First-principles data

Ga4TeSe3 (space group P3m1), P substituting for Se (site 2 of 3), 1 in 12 by PBE+D3(BJ) (remark: doubtful: the moment doesn't fit the electron count, so bands are partly filled on this k-mesh) -> net spin magnetisation per cell 0.612 Bohr magnetons, maximum local spin moment 0.044 Bohr magnetons
tetragonal Pb4Hf2TiSnO12 (space group I4mm, no. 107) by hybrid DFT (HSE06) -> calculated energy gap 3.5 eV
WMo2 (space group P-3m1), (10-10) surface, 15.4 Å film by EAM (force field) -> specific surface energy 2.6 J/m²
chalcopyrite AgInSe2 (space group I-42d, no. 122), (110) surface plane, 6.4 Å slab by DFT (PBEsol) -> calculated energy gap 1.3 eV [expt.: bulk AgInSe2 (I-42d): band gap 1.18 eV]